1. Zr4PN2 (Cmcm), neutral B interstitial, 28-atom cell, from the pure elements: DFT (r2SCAN) defect formation energy 0.98 eV
2. Sc3Ru2IrAl3 (P-62m), neutral Sc vacancy, 27-atom cell, from the pure elements: DFT (r2SCAN) defect formation energy 3.62 eV
3. monoclinic Ag2HgSiS3Se (Cm), substitutional aluminum impurity at the silicon site, 1/4 substitution: hybrid DFT (HSE06) computed widest gap near the Fermi level 1.390 eV, computed gap between filled and empty levels 0.000 eV
4. La2Rh4InSn3 (P-4m2), neutral In interstitial, 30-atom cell, from the pure elements: hybrid DFT (HSE06) (remark: doubtful: it includes the strain energy of another functional's geometry) defect formation energy 1.84 eV
5. Sr4In2Ga (R-3m), (10-11) surface, 4.8 Å film: BEEF-vdW density of states within about 0.2 eV of the Fermi level 1.675 states/eV per atom
6. La8PdSn2 (C2/m): DFT-PBEsol shortest distance between two atoms 2.898 Å
7. monoclinic ordered GaAs0.5Sb0.5 (P21), neutral antimony monovacancy, 32-atom host supercell: DFT-PBEsol density of states within about 0.4 eV of the Fermi level 0.389 states/eV per atom
8. BaCuSbSe3 (P21/m), (010) surface, 8.2 Å film: hybrid DFT (HSE06) computed band gap 1.84 eV
9. beta-thorium disilicide, (10-11) slab, 10.7 Å slab: DFT (r2SCAN) (remark: doubtful) density of states within about 0.2 eV of the Fermi level 0.617 states/eV per atom
10. cubic Mg4LaY (F-43m), substitutional indium impurity at the magnesium site, 1/32 substitution: DFT-PBEsol substitution energy -0.91 eV
11. tetragonal CdSn4Se5 (I4/mmm): DFT (r2SCAN) energy of formation -0.45 eV per atom
12. orthorhombic Ir2NiCu2Al5 (Amm2), (010) slab, 8.3 Å slab: HISS work function 4.86 eV
13. monoclinic germanium ditelluride (C2/c), (001) slab, 11.5 Å slab: DFT (r2SCAN) surface energy 0.40 J/m²
14. hexagonal trivanadium tetrasulfide (P63/m), substitutional bromine impurity at the sulfur site (4-fold site), 1/16 substitution: DFT (r2SCAN) lattice constant a 9.181 Å, lattice constant c 3.233 Å, mean distance from the doped site to its 4 nearest neighbours 2.601 Å, change in volume per atom 1.292 %
15. Sn3PtS5Se3 (Pm), Te substituting for S (site 1 of 5), 1 in 10: optB88-vdW computed widest gap near the Fermi level 0.544 eV, computed gap between filled and empty levels 0.544 eV
16. tetragonal hafnium(IV) oxide (P42/nmc), (100) slab, 3.6 Å slab: PBE0@PBE (remark: doubtful: the cells may differ in a second way, such as a distortion that only some of them made, so their differences needn't come from the stated change) ionization potential 7.69 eV
17. tetragonal HfRhCoIn (I-4m2), substitutional copper impurity at the cobalt site, 1/8 substitution: DFT (r2SCAN) density of states within about 0.4 eV of the Fermi level 0.367 states/eV per atom, spin polarisation near the Fermi level 14.57 %, net spin moment of the cell 1.847 μB, largest spin moment on one atom 1.529 μB
18. La3CrAl3Ge2 (P-62m), (10-10) surface, 6.2 Å film: DFT (r2SCAN) computed band gap 0.00 eV
19. Sn2S3Te (P3m1), neutral S vacancy (site 5 of 6), 48-atom cell: rev-vdW-DF2 density of states within about 0.4 eV of the Fermi level 0.236 states/eV per atom
20. cubic ScTaAl4 (F-43m), neutral scandium monovacancy, 24-atom supercell, referenced to the pure elements: DFT-PBEsol defect formation energy 3.64 eV
21. orthorhombic Cs2Au4AsP (Amm2): N12 highest zone-centre vibration of the computed cell 346.7 cm⁻¹, energy of mixing from CsAu2P and CsAu2As in the Cmcm structure 3.883 meV/atom
22. trigonal Ni2CuIn2 (P-3m1): DFT (r2SCAN) volume 15.8 Å³ per atom
23. orthorhombic CuGe3As4 (Pmn21), (110) slab, 10.4 Å slab: r2SCAN+D3(BJ)-ATM ionization potential 4.82 eV
24. tetragonal silver antimony disulfide (P4mm): DFT-PBEsol computed band gap 0.00 eV [expt.: AgSbS2 (phase not stated): band gap 1.72 eV]
25. spinel Yb2MnSe4, neutral antisite manganese on the ytterbium sublattice, 28-atom supercell, referenced to the pure elements: MACE-MPA-0 (machine-learned potential) defect formation energy 2.45 eV
26. orthorhombic MgNiSi (Pnma), (010) slab, 11.9 Å slab: DFT-PBEsol surface energy 1.55 J/m²
27. Zr8Cu2FeNi (P422): DFT (r2SCAN) volume 18.7 Å³ per atom
28. LiNbO3-type zinc tin trioxide: PBEsol+D3 energy of formation -1.68 eV per atom
29. monoclinic CrMnSe4 (P2/m), 2D sheet, 1 layer thick: rVV10 cleavage energy 0.52 J/m²
30. monoclinic PbCd2SeTe2 (Cm): PET-OMat-S+D3(BJ) (machine-learned potential) energy of formation -0.32 eV per atom
31. rhombohedral Al2Mo5 (R-3m): EAM (force field) elastic constant C44 70.72 GPa, highest zone-centre vibration of the computed cell 275.6 cm⁻¹, Poisson's ratio (Hill average) 0.309, longitudinal speed of sound in a polycrystal 5.837 km/s, transverse speed of sound in a polycrystal 3.067 km/s, elastic Debye temperature 404.0 K
32. KZn2BO3Br2 (R32), As substituting for O, 1 in 12: DFT (LDA) (remark: doubtful: it includes the strain energy of another functional's geometry) substitution energy 6.18 eV